DFT results

adsorbed SiN(C(CH3)(NCH(CH3)2))(CH(CH3)2) on CoSi2(110) (Co/Si termination) was studied in r2SCAN+rVV10//rev-vdW-DF2 (remark: the same calculation in rev-vdW-DF2 missed its lab check), where its formation energy (against CH4(g), NH3(g), SiH4(g) and H2(g)) equals 5.19 eV.

Within r2SCAN+rVV10, (Sr, Hf)-codoped w-GaN with Sr on 12.5% and Hf on 12.5% of cation sites (fully relaxed, single Ga36Sr6Hf6N48 SQS, single domain) (remark: not checked against measurements) is found to have an elastic constant C11 of 251 GPa, an elastic constant C12 of 123 GPa, an elastic constant C13 of 105 GPa, an elastic constant C33 of 259 GPa and an elastic constant C44 of 66 GPa.

N-site Sb in β-Si3N4 [P63/m] (charge +1, spin 1/2, on the N site with 3 Si at a mean 1.74 Å, about Cs symmetry, nucleus: Si with 4 N at 1.72 to 1.74 Å, 4.17 Å from the atom with the most spin, mean of 2 alike) was studied in HSE (remark: this charge is never the stable one; the isotropic part lacks core polarization), where its principal ²⁹Si hyperfine value (smallest in size) equals -8.44 MHz, its principal ²⁹Si hyperfine value (middle in size) equals -8.55 MHz and its principal ²⁹Si hyperfine value (largest in size) equals -11.5 MHz.

Σ3 (111)[1-10] symmetric tilt grain boundary of CsCl-structured RuAl with H in interstitial sites (6.49 at/nm² of solute) was studied in PBEsol + Landauer transport (remark: the same calculation in r2SCAN missed its lab check on pure metals' clean boundaries; may not be converged), where its specific resistance added to the clean boundary's equals 0.27 fΩ m², its specific resistance equals 1.76 fΩ m², its mean electron reflection probability equals 71.0 % and its Landauer conductance per area equals 0.4023 ×10¹⁵ S/m².

the reactant complex of the gas-phase reaction Al(CH3CH(CH3)O)(CH3)2 + HOSiH2OSiH2OH → Al(OSiH2OSiH2OH)(CH3CH(CH3)O)(CH3) + CH4 (singlet; path: direct proton transfer from the second OH; second reactant: a molecular model of a pair of neighbouring silanols; surface modeled: silica) was studied in r2SCAN-D4//ωB97X-D3(BJ) (remark: not checked against measurements), where its enthalpy at 298 K relative to the separated reactants equals -123.1 kJ/mol.

An In atom (bonded to 5 O at 2.10 to 2.19 Å) in amorphous multicomponent oxide with In, Ga and Zn cations in a mole ratio of 3:2:1 (defect-free quenched configuration #2) was studied in r²SCAN (remark: such values missed their lab check, which had only other elements; a learned potential made the glass), where its quadrupole coupling C_Q of ¹¹⁵In equals -178 MHz and its field-gradient asymmetry η equals 0.65.

Within r2SCAN+rVV10//rev-vdW-DF2, SiH adlayer on the Mo(321) surface (lateral cell area: 1.11 nm²) is found to have a mean formation energy per adsorbate (11.7 per nm², against SiH4(g) and H2(g)) of -1.50 eV and a mean formation energy per adsorbate (12.6 per nm², against SiH4(g) and H2(g)) of -1.41 eV.

Within HSE, Ti-site Cu in rutile TiO2 (charge +2, spin 5/2, about C1 symmetry, nucleus: Ti with 6 O at 1.82 to 2.13 Å, 3.19 Å from the atom with the most spin) (remark: not checked against measurements; a lower, rearranged state exists) is found to have a quadrupole coupling eQVzz/h of ⁴⁷Ti of 20.0 MHz and a field-gradient asymmetry η of 0.69.

An O atom (bonded to 3 Ga at 1.82 to 1.95 Å) in Ga2O3 (amorphous) (defect-free quenched configuration #3) was studied in r²SCAN (remark: such values missed their lab check; a learned potential made the glass), where its quadrupole coupling C_Q of ¹⁷O equals 3.37 MHz and its field-gradient asymmetry η equals 0.89.

Within r2SCAN+rVV10, the reaction Ni* + 2 F* → Ni vacancy + NiF2(g) at a top Ni atom (originally bonded to 5 F) on NiF2 (110) (A = 1.20 nm² per surface cell) (remark: not checked against measurements) is found to have a desorption energy of the etch product of 5.63 eV.

Within r²SCAN, a Zn atom (bonded to 4 O; 3.48 Å from the defect) at an O vacancy (charge 0; the missing O was bonded to 1 In, 1 Ga and 1 Zn; nearest metals Ga at 1.5 Å, In at 1.7 Å, Zn at 2.0 Å, Ga at 3.1 Å and Zn at 3.5 Å) in amorphous multicomponent oxide with In, Ga and Zn cations in a mole ratio of 2:1:1 (remark: such values missed their lab check; a learned potential made the glass) is found to have a quadrupole coupling C_Q of ⁶⁷Zn of 12.0 MHz and a field-gradient asymmetry η of 0.76.

The reaction O-H* + HfCp2Cl2 → O-Hf(C5H5)Cl2* + CpH (HfCp2Cl2 = dichlorobis(cyclopentadienyl)hafnium) at a full inhibitor layer of acetylacetone (enol) (bound by Hacac + OH* → C5H7O2* + H2O; 3.3 per nm²), less one molecule per cell, on amorphous HfO2 film surface with an areal OH density of 6.7/nm² (slab cell with a surface area of 1.19 nm²) was studied in HSE06-D3(BJ)//r2SCAN+rVV10 (remark: not checked against measurements; one patch of a glass that a learned potential made), where its reaction energy (from the separated reactants to the adsorbed products) equals 0.62 eV and its reaction energy (from the separated reactants to the separated products) equals 0.24 eV.

Br atom loss from gaseous PFBr to form PF was studied in r2SCAN-D4//ωB97X-D3(BJ) (remark: not checked against measurements), where its bond dissociation energy at 0 K equals 2.97 eV.

HfO2:Sc (Pca2₁, 12.5% cation-site substitution, 3.12% of O sites vacant for charge balance) (mechanically free, single SQS configuration Hf28Sc4O62, uniform polarization flip, spacer layers turn polar and polar layers turn into spacers) was studied in GGA-PBEsol (remark: the same calculation in r2SCAN+rVV10 missed its lab check; real films switch at far lower fields), where its intrinsic coercive field from the path's steepest slope (forward) equals 10.9 MV/cm and its intrinsic coercive field from the path's steepest slope (backward) equals 12.0 MV/cm.

Within transition-state theory on ωB97M-V//r2SCAN+rVV10, bis(cyclopentadienyl)dihydridomolybdenum adsorbed on hydroxylated m-ZrO2(-111) surface (4.5 bridging OH/nm²) (slab cell with a surface area of 1.33 nm²) (remark: not checked against measurements; includes a rearrangement of the surface) is found to have a Arrhenius activation energy of molecular desorption (250 °C) of 1.01 eV, a log10 of the rate constant of molecular desorption in s⁻¹ (150 °C) of 5.2, a log10 of the rate constant of molecular desorption in s⁻¹ (250 °C) of 7.6, a log10 of the rate constant of molecular desorption in s⁻¹ (350 °C) of 9.1 and a log10 of the rate constant of molecular desorption in s⁻¹ (450 °C) of 10.2.

Within r²SCAN, GaAs [F-43m] (pure shear stress on the (111) plane in the [-1-12] direction) is found to have a distance between the Ga-As neighbours that the load stretches most (at 0% shear strain) of 2.455 Å, a distance between the Ga-As neighbours that the load stretches most (at 1.4% shear strain) of 2.455 Å, a distance between the Ga-As neighbours that the load stretches most (at 3.5% shear strain) of 2.457 Å, a distance between the Ga-As neighbours that the load stretches most (at 7% shear strain) of 2.461 Å, a distance between the Ga-As neighbours that the load stretches most (at 10.5% shear strain) of 2.470 Å and a distance between the Ga-As neighbours that the load stretches most (at 14% shear strain) of 2.483 Å.